First-principles data

formula  system  functional  remark  result
Hf2Si2O5N2 in non-crystalline form  reaction Si-O + HCl → Si-Cl + H-O of one molecule with one Si-O bond, at one 1.6 Å bond picked for a low transition state and for a low product, with the attacked Si bonded to 3 O and 1 N, and the leaving O to 1 Si and 1 Hf at an angle of 137° to the bond  r2SCAN on r2SCAN+rVV10 geometries  barely checked against measurements; a learned potential made the glass; probably about 0.2 eV too low, to judge by coupled cluster on molecules; the search is unsure in glasses with a metal; includes the molecule's move from another atom, where it may react more easily; the attacked bond doesn't fully break; a higher saddle may lie on the way  activation energy E_a from the lowest-energy pre-reaction state at the bond 0.39 eV
nitrided GeO2 on Ge(001)  Ge dangling bond (backed by three Ge) with added F (charge 0; 0.7 Å into the Ge from the interface; nearest its centre are F at 0.9 Å, Ge at 0.9 Å and Ge at 2.6 Å) in a stack  PBEsol on HSE06 geometries  atoms' shifts narrowly missed their lab check; one small model of the interface  initial-state Ge 2p XPS shift produced by the defect at a single atomic site 0.9 Å from its center 0.38 eV; initial-state Ge 2p XPS shift produced by the defect at a single atomic site 2.6 Å from its center -0.03 eV; initial-state Ge 2p XPS shift produced by the defect at a single atomic site 2.8 Å from its center 0.03 eV; initial-state Ge 2p XPS shift produced by the defect at a single atomic site 2.9 Å from its center 0.05 eV; initial-state O 1s XPS shift produced by the defect at a single atomic site 3.2 Å from its center -0.24 eV; initial-state O 1s XPS shift produced by the defect at a single atomic site 3.4 Å from its center -0.06 eV